Calculated properties

## monoclinic HfO2, pair made of a C-for-O substitution and a H interstitial defect
DFT-r2SCAN results
remark: C_O–H_i(+7) may not be converged
metastable transition level above valence band (+7/+6): 1.29 eV